Formula	Symmetry	Method	Static ε_r
LaGd2CuO6	P-1, No. 2	r2SCAN+U, with HSE06's ε∞	16.1